Calculated properties

Crystal & Space group & Case & Method & Remark & Result & lab value \\
\hline
NiPt$_{2}$Fe & P4/mmm & under uniaxial strain of +1% in the [001] direction & PBEsol & - & cell volume per atom 13 Å^3/atom & - \\
IrRu$_{2}$HfO$_{8}$ & Pmmm & +1.5% isotropic strain within the (100) plane & r²SCAN & - & density of states within about 0.4 eV of the Fermi energy 0.548 states/eV per atom & - \\
SnGe$_{3}$Te$_{4}$ & C2/m & under uniaxial strain of -2.4% in the [100] direction & r²SCAN & - & distance from germanium to the furthest atom in its first coordination sphere 3.084 Å; average lateral strain 0.689 % & - \\
Na6SiWO8 & P2 & -1% biaxial strain in the (100) plane & PBEsol & - & a-axis length 5.294 Å; b-axis lattice constant 6.561 Å; lattice constant c 5.563 Å; mass density 4.295 g/cm3; mean distance to the closest neighbouring atom 1.947 Å; smallest first-neighbour distance of tungsten 1.849 Å & - \\
ZnHgTe$_{2}$ & R3m & - & Stillinger-Weber (force field) & without LO-TO splitting & highest Γ-point phonon frequency 266 cm-1 & - \\
SiGe & Cm & +1.6% isotropic strain within the (010) plane & HSE06 & - & calculated energy gap 1.0 eV & Si0.5Ge0.5 (alloy, amorphous): optical gap = 1.45 eV (film, hydrogenated a-Si,Ge:H, about 50 at.% Ge, glow discharge, Tauc plot) \\
Sn$_{2}$Ge$_{5}$Si & Pm & under uniaxial strain of +3% in the [100] direction & GFN1-xTB (tight binding) & - & energy relative to the unstrained structure 4.610 meV atom⁻¹; uniaxial tensile stress (negative in compression) 2.057 GPa & - \\
Ti$_{2}$ZrPb$_{3}$O$_{9}$ & Cmmm & - & PBE & - & electron effective mass 0.69 m_0 & - \\
Al$_{3}$AsSb$_{2}$ & P3m1 & -1% isotropic strain within the (10$\bar{1}$0) plane & PET-OMAD-S (machine-learned potential) & - & softest optical mode frequency at q = 0 (negative if unstable) 42.67 cm-1 & - \\
Pt$_{6}$Nb$_{7}$ & R$\bar{3}$m & - & PBEsol & - & density of states within about 0.4 eV of the Fermi energy 0.818 states/eV per atom & - \\
Ge2SiC & P-6m2 & at 1 GPa & r2SCAN+D3(BJ) & - & softest optical mode frequency at q = 0 (negative if unstable) -194.7 cm-1 & - \\
Ge$_{3}$Si$_{3}$N$_{8}$ & C2 & +3% isotropic strain within the (001) plane & MACE-MPA-0 (machine-learned potential) & - & cell volume per atom 11 Å^3/atom & - \\
AlYSc$_{2}$O$_{6}$ & P$\bar{6}$m2 & - & SevenNet-l3i5 (machine-learned potential) & without LO-TO splitting & highest Γ-point phonon frequency 783 cm-1 & - \\
AgCo$_{2}$Ti & P4/mmm & - & MACE-MPA-0 (machine-learned potential) & - & elastic stiffness c44 121.2 GPa; Hill-averaged Poisson ratio 0.308; isotropic aggregate V$_{P}$ 5.643 km s⁻¹; polycrystalline transverse sound velocity 2.969 km s⁻¹; Debye temperature from elastic constants 417.3 K & - \\
MoW & Cmme & under an applied pressure of 12 GPa & EAM (force field) & without LO-TO splitting & highest Γ-point phonon frequency 288 cm-1 & - \\
Pt$_{3}$ZrS$_{4}$Se$_{4}$ & P2/m & - & rVV10 & without LO-TO splitting & highest Γ-point phonon frequency 323 cm-1 & - \\